First-principles data

crystal, space group, system, method, remark, result
orthorhombic Rb2Pd3S4, Fmmm, at 300 K, r²SCAN, -, median group speed of heat-carrying modes in the direction of poorest heat conduction 0.95 km s⁻¹; median lifetime of the phonons responsible for heat conduction along the hardest heat-flow direction 11 ps
triclinic MgAl2Te3Se, P1, -, r²SCAN+rVV10, -, minimum aluminum–selenium bond distance d_min 2.42 Å; minimum magnesium–selenium bond distance d_min 2.59 Å; minimum aluminum–tellurium bond distance d_min 2.62 Å
Na6Be8O11, P-1, holes, r²SCAN + spin-orbit coupling, -, "Seebeck coefficient (1e+18 cm⁻³ doping, 300 K) 737 uV/K; Seebeck coefficient (1e+19 cm⁻³ doping, 300 K) 538 uV/K; Seebeck coefficient (1e+20 cm⁻³ doping, 300 K) 341 uV/K; Seebeck coefficient (1e+21 cm⁻³ doping, 300 K) 148 uV/K"
monoclinic CsCu2Sc3Te6, C2/m, valence-band holes, r²SCAN + spin-orbit coupling, "The undoped crystal's own electrons and holes change the coefficient by 10 μV/K or more up to 10¹⁹ per cm³ at 300 K, up to 10¹⁹ at 600 K and up to 10²⁰ at 900 K, and the second set's often at heavier doping and lower temperature too. Those values hang on the gap, and on giving electrons and holes the same relaxation time. r2SCAN usually makes a gap too narrow. HSE06 gives these bands a gap of 0.47 eV", "Seebeck coefficient (1e+18 cm⁻³ doping, 600 K) 30 uV/K; Seebeck coefficient (1e+19 cm⁻³ doping, 600 K) 69 uV/K; Seebeck coefficient (1e+20 cm⁻³ doping, 600 K) 96 uV/K"
MgRh2Se4, Fd-3m, -, r²SCAN, without LO-TO splitting, highest-frequency Γ mode without LO–TO splitting 293 cm^-1
cubic Mg6ZrS8, Fm-3m, free carriers (electrons), r²SCAN + spin-orbit coupling, -, "Seebeck coefficient (1e+18 cm⁻³ doping, 300 K) -666 uV/K; Seebeck coefficient (1e+19 cm⁻³ doping, 300 K) -468 uV/K; Seebeck coefficient (1e+20 cm⁻³ doping, 300 K) -271 uV/K; Seebeck coefficient (1e+21 cm⁻³ doping, 300 K) -91 uV/K"
Rb2PtH4, P42/mnm, holes, HSE06 + spin-orbit coupling, "The holes are so heavy that they may hop rather than move in bands, which the calculation assumes", maximum power factor divided by relaxation time at room temperature 5.7 ×10¹⁰ W/(m K² s); maximum power factor divided by relaxation time at 600 K 4.4 ×10¹⁰ W/(m K² s); maximum power factor divided by relaxation time at 900 K 3.4 ×10¹⁰ W/(m K² s)
cubic Ba2CrSbO6, Fm-3m, at 300 K, r²SCAN+U, -, cubic anharmonicity of the forces at classical thermal amplitudes as a percentage of the harmonic term 17; four-phonon percentage of the total scattering rate of heat-carrying phonons 5; wave-like tunneling share of κL in percent 3